First-principles data

optB88-vdW//rev-vdW-DF2 predicts that CH$_{3}$CH$_{2}$I* → CH$_{2}$CH$_{2}$I* + H* on Ru(0001) precovered with 4.9 C$_{2}$H$_{5}$/nm² (in-plane cell area 1.02 nm²) (remark: the same calculation in rev-vdW-DF2 missed its lab check on clean surfaces' barriers; an adsorbed state may be short-lived; the layer has a lower arrangement that the search missed; the barrier may be too high, as the path starts above the reactants' lowest state; the search may have missed a lower arrangement of the layer) has a reverse barrier referenced to the products adsorbed separately of 0.59 eV. RPBE//rev-vdW-DF2 gives the reaction SiHCl$_{3}$* → SiHCl$_{2}$* + Cl* on Si-terminated tetragonal MoSi$_{2}$(112) precovered with 4.0 N(CH$_{3}$)$_{2}$ per nm² (in-plane cell area 1.24 nm²) (remark: the barrier may be too low, as DFT didn't follow the whole path) a reverse barrier referenced to the products adsorbed separately of 0.42 eV and a saddle-point energy with respect to the gaseous reactant of 1.57 eV. r2SCAN+rVV10//rev-vdW-DF2 predicts that HCOOH* dissociation into HCO* and OH* on Mo(321) with 9.0 preadsorbed CO per nm² (in-plane cell area 1.11 nm²) (remark: the same calculation in rev-vdW-DF2 missed its lab check on clean surfaces' barriers; the layer rearranges into a higher form than its reference, and a lower one may exist; the layer has a lower arrangement that the search missed; the barrier may be too high, as the path starts above the reactants' lowest state; the search may have missed a lower arrangement of the layer) has a reverse barrier referenced to the products adsorbed separately of 1.67 eV. optB88-vdW//rev-vdW-DF2 predicts that the Si$_{3}$H$_{8}$* → SiH$_{3}$SiH$_{2}$SiH$_{2}$* + H* step on Ni-terminated δ-Ni$_{2}$Si(100), indexed with b < a < c, at an Cl precoverage of 5.7 nm⁻² (in-plane cell area 1.05 nm²) (remark: the same calculation in rev-vdW-DF2 missed its lab check on clean surfaces' barriers; an adsorbate has partly split) has a reverse barrier referenced to the products adsorbed separately of 0.78 eV.